{"formula": "YbPtSb", "sg": "F-43m", "case": "neutral Yb interstitial, 24-atom cell, from the pure elements", "xc": "HSE", "remark": "doubtful: it includes the strain energy of another functional's geometry", "E_f [eV]": -0.80}